First-principles data

Tl5Lu3 (space group No. 63)
functional: r2SCAN
E_form: -0.25 eV/atom

Al2BaSiTe6 (space group No. 1)
functional: r2SCAN+rVV10
E_form: -0.74 eV/atom

InY3 (space group No. 194)
functional: r2SCAN
E_form: -0.35 eV/atom

Ti2EuKO6 (space group No. 123)
functional: r2SCAN
E_form: -3.15 eV/atom

AuRbI2 (space group No. 180)
functional: PBE
E_form: -0.74 eV/atom

Ni9Nb2Ti (space group No. 139)
functional: r2SCAN
E_form: -0.32 eV/atom

MnBeF4 (space group No. 88)
functional: r2SCAN+U
E_form: -3.22 eV/atom

Ru7Sc4Ge6 (space group No. 229)
functional: r2SCAN
E_form: -0.65 eV/atom

Tc4Al11 (space group C2/m)
functional: r2SCAN
E_form: -0.43 eV/atom

V2TaO6 (space group No. 136)
functional: r2SCAN+rVV10
E_form: -2.88 eV/atom

Cs3SbO4 (space group No. 217)
functional: r2SCAN
E_form: -1.61 eV/atom

Bi4O4TeCl (space group No. 65)
functional: r2SCAN+rVV10
E_form: -1.10 eV/atom

OsScBa2O6 (space group No. 225)
functional: r2SCAN
E_form: -2.79 eV/atom

Na2RuIrO6 (space group P-1)
functional: r2SCAN+rVV10
E_form: -1.31 eV/atom

ordered TiTa0.5Nb0.5 (space group No. 225)
functional: PBE
E_form: 0.10 eV/atom

Mn2O3 (space group Pbcn)
functional: r2SCAN+rVV10
E_form: -2.05 eV/atom
measured: Mn2O3 (bixbyite, Ia-3): formation enthalpy -959 kJ/mol (298 K)

SrCa3Cu (space group Cmcm)
functional: r2SCAN
E_form: -0.04 eV/atom

RuNaTeO6 (space group No. 146)
functional: r2SCAN
E_form: -1.12 eV/atom

V3Co2O10 (space group No. 12)
functional: r2SCAN
E_form: -2.08 eV/atom

LaSrAsTe (space group No. 123)
functional: PBE
E_form: -1.54 eV/atom

Fe2CsCl7 (space group No. 4)
functional: PBE
E_form: -1.12 eV/atom

CeHfCo6B4 (space group P6/mmm), no spin
functional: r2SCAN
E_form: -0.40 eV/atom

Sn4Sr (space group No. 63)
functional: PBE
E_form: -0.32 eV/atom

CrMnO3 (space group No. 9)
functional: r2SCAN+rVV10
E_form: -2.28 eV/atom

Be11CP6 (space group No. 146)
functional: r2SCAN+rVV10
E_form: -0.25 eV/atom

MgCa3Li (space group No. 160)
functional: r2SCAN+rVV10
E_form: -0.01 eV/atom

LiNaO (space group No. 148)
functional: r2SCAN
E_form: -1.52 eV/atom

MnNi2Zn2 (space group P4/m)
functional: r2SCAN
E_form: -0.23 eV/atom

Tl2Cd2Te3 (space group Imm2)
functional: r2SCAN+rVV10
E_form: -0.42 eV/atom

ZnPt6Mn (space group No. 225)
functional: r2SCAN
E_form: -0.44 eV/atom

CoCl2 (space group Imma)
functional: r2SCAN+rVV10
E_form: -1.06 eV/atom
measured: CoCl2 (hexagonal, R-3m): formation enthalpy -325.5 kJ/mol (298 K)

AlTiAu2 (space group No. 225)
functional: r2SCAN
E_form: -0.46 eV/atom